Calculated properties

formula	space group	case	functional	remark	result
WMoO6	-	nanosheet, isotropic in-plane strain of +0.8%	HSE06@PBE	-	calculated band gap 3.2 eV
NiZnO2	P1, no. 1	-	r²SCAN+rVV10	doubtful: it includes the strain energy of another functional's geometry	formation energy -1.3 eV/atom